Calculations on a Ru atom (bonded to 1 Si at 2.50 Å and 11 Ru at 2.61 to 2.76 Å; bonded to the added Si; 2.1 Å into the electrode from the electrode's outer plane) at Si on Ru's site (in the electrode's outer plane) in a stack of amorphous SiO2 between Ru(0001) electrodes with 1.1 more O per nm² with LAK ΔSCF on r²SCAN geometries (remark: atoms' shifts narrowly missed their lab check; one small model of the interface) yield a difference of the Ru 3d binding energy from that of gaseous RuO4 (the solid's counted from the Fermi level, and the gas's from the vacuum level) of -15.36 eV and a core-level Ru 3d binding-energy shift (relative to the mean line inside the electrode without the defect) of -0.14 eV.